DFT results

compound; symmetry; case; theory; remark; result
rubidium iodide RbI₂; P-1; -; an optimally tuned hybrid (PBE-based, with a spin-orbit correction); -; calculated band gap indirectness (E_dir − Eg) from the optimally tuned hybrid 0.00 eV
CsCuCdS2; Cm; -; r²SCAN; -; heat of formation -0.8 eV atom⁻¹
cerium iron silicide CeFeSi₂; P2₁/m; -; r²SCAN; -; heat of formation -0.6 eV atom⁻¹
praseodymium nickel arsenide PrNi₅As₃; Cmcm; -; a learned potential, quasi-harmonic to first order, on a structure that the potential relaxed and DFT didn't; -; "average linear thermal expansion coefficient at 300 K (machine-learning potential) 11.6 10⁻⁶/K; Grüneisen γ (300 K, ML potential) 1.93; constant-volume temperature derivative of pressure at 300 K from a machine-learned force field 5.10 MPa/K; axial thermal expansivity along a at T = 300 K using a machine-learned force field 19.8 10⁻⁶/K; coefficient of thermal expansion in the b direction at 300 K calculated with a machine learning interatomic potential 10.1 10⁻⁶/K; thermal expansion coefficient along the c axis at 300 K from a machine-learned potential 4.8 10⁻⁶/K"
Ca-Pd-Sn compound CaPdSn₂; Cmcm; -; r²SCAN; -; "solar absorptivity of a planar surface 44 %; −ε′/ε″ (633 nm) 0.00; reflectance at 633 nm 50 %; T_vis (daylight, 10 nm thick film) 26 %"
RbSbSe₂; C2/c; -; r²SCAN; -; r2SCAN high-frequency relative permittivity 5.59
Na-Hg compound Na₂Hg; P6/mmm; -; r²SCAN; -; "density 5.36 g/cc; cohesive energy 1.00 eV atom⁻¹; N(EF) 0.481 per eV per atom"
LuBi₂S₄Cl; C2/m; -; r2SCAN+rVV10; -; heat of formation -1.2 eV atom⁻¹
Mg(ClO₂)₂; P-1; -; r2SCAN+rVV10; -; heat of formation -0.7 eV atom⁻¹
elpasolite Cs2NaBiF6; Fm-3m; -; r²SCAN; -; total magnetic moment per atom 0.0 μB/atom
(POBr₃)(Br₂)₃; P6₃; -; an independent-particle absorption spectrum (r2SCAN+D4, shifted to HSE06's gap); -; "photon energy at which the absorption coefficient reaches 1 μm⁻¹ 3.27 eV; ε∞ (IPA) 3.69; long-wavelength birefringence in the independent-particle approximation 0.414; zero-frequency IPA refractive index n(0) 1.92; νd 10.8; calculated offset of the absorption edge above Eg 0.25 eV"
CdCl2·2H2O; C2/m; -; HSE06; -; calculated band gap 5.2 eV
Zr₂PCl₂; P6₃/mmc; -; r2SCAN+rVV10, from the Fermi surface; -; average Drude plasma frequency 2.79 eV
Na₂AgAsCl₆; R3; -; r2SCAN+rVV10; -; "density 3.09 g/cc; formation energy ΔEcp relative to the most competing phases 51 meV atom⁻¹; cohesive energy 2.94 eV atom⁻¹"
barium silver telluride Ba₃Ag₂Te₆; Imm2; -; r2SCAN+rVV10; -; atomic volume 33 Å3/atom
technetium osmium boride TcOsB₂; P-6m2; -; r²SCAN; -; "density 12.44 g/cc; formation energy ΔEcp relative to the most competing phases 46 meV atom⁻¹; cohesive energy 7.00 eV atom⁻¹; N(EF) 0.39 per eV per atom"
LaWN3; R3c; temperature: 300; Boltzmann equation in PET-MAD, on a structure that the potential relaxed and DFT didn't; -; "average κL at 300 K (MLIP, BTE) 9.30 W/m·K; largest eigenvalue of the κl tensor at 300 K (MLIP + BTE) 9.74 W/m·K; smallest eigenvalue of κ_lat (ML potential, phonon BTE, T = 300 K) 8.40 W/m·K; max/min LTC anisotropy at 300 K (MLIP-BTE) 1.16; Tr(κL)/3 of the isotope-pure crystal at 300 K from the phonon Boltzmann equation with an ML interatomic potential 9.31 W/m·K; MLIP-predicted mean relative line width of the phonon modes at 300 K from the Peierls-Boltzmann equation 1.8 %"
Ba₄Cu₇Si₃P₁₃; R3c; -; r²SCAN; -; total magnetic moment per atom 0.0 μB/atom
thorium iridium silicide ThIr₂Si₂; I4/mmm; -; r²SCAN; -; resistivity ρ at 300 K 19 uOhm cm
La10Dy2Al3Sn; Pm; -; r²SCAN; -; atomic volume 31 Å3/atom
YInTeSe; R3m; -; r2SCAN+rVV10; -; atomic volume 31 Å3/atom
SbAsO₄; Pnma; -; r²SCAN; without LO-TO splitting; highest optical phonon frequency at Γ 889 1/cm
Ca2IrSiI; R3m; -; r²SCAN; -; "density 5.51 g/cc; formation energy ΔEcp relative to the most competing phases -27 meV atom⁻¹; cohesive energy 4.60 eV atom⁻¹; N(EF) 0.46 per eV per atom"
olivine-type Ca₂SnS₄; -; -; r2SCAN+rVV10 with independent particles and HSE06's gap; -; "ε∞ (IPA) 4.58; νd 16.7; optical absorption coefficient α at 589 nm 0.00 per μm"
NaY(PO₄)F; C2/m; -; r²SCAN; -; heat of formation -3.2 eV atom⁻¹
silver niobium bromide AgNbBr₆; R-3; -; r2SCAN+rVV10; -; "main component Vzz of the bromine EFG tensor 19.98 10²¹ V/m²; ηQ(Br) 0.33; nuclear quadrupole resonance frequency of ⁷⁹Br 75.9 MHz; ⁷⁹Br nuclear quadrupole coupling constant 149.2 MHz"
Sr₂ZnO₂I₂; C2/m; -; r2SCAN+rVV10; -; atomic volume 24 Å3/atom
Zn(OH)F; Pnma; -; r2SCAN+rVV10; -; "dn_avg/dP 2.77 10⁻³ per GPa; highest photoelastic stress coefficient 4 per TPa; largest longitudinal-mode acousto-optic figure of merit 1.05 10⁻¹⁵ s³/kg; Brillouin figure (n⁷p²/ρv)_max 38.5 10⁻⁹ m² s/kg"
gold scandium bromide Au₃ScBr₆; P312; -; r2SCAN, of the electrons alone, at long wavelengths; -; "RI 2.119; birefringence δ 0.343"
Li-Hg-Bi compound Li₅Hg₂Bi₅; P4mm; -; r2SCAN+rVV10; -; "density 8.67 g/cc; formation energy ΔEcp relative to the most competing phases 26 meV atom⁻¹; cohesive energy 2.18 eV atom⁻¹; N(EF) 0.28 per eV per atom"
Bi3Te2S; P-3m1; -; r2SCAN+rVV10; -; atomic volume 32 Å3/atom
sodium radium fluoride NaRaF₃; R-3c; -; r2SCAN, of the electrons alone, at long wavelengths; -; "birefringence δ 0.008; RI 1.543"